Rh(acac)(cod)/H₂O thermal ALD process for Rh on Rh(211), doses: 10 Pa for 2 s then 100 Pa for 10 s, with 5 s purges, acac: acetylacetonate, cod: 1,5-cyclooctadiene by a mean-field microkinetic model on optB88-vdW//rev-vdW-DF2 (worse than guessing on published processes) (remark: this model missed its lab check; every site acts as a step edge in the model; the precursor already loosens a ligand as it lands; the model has no sink for the precursor's carbon, so any that stays limits growth; self-limited growth) → net Rh atom uptake per ALD cycle at 300 °C 1.8 atoms/nm², net Rh atom uptake per ALD cycle at 400 °C 1.9 atoms/nm²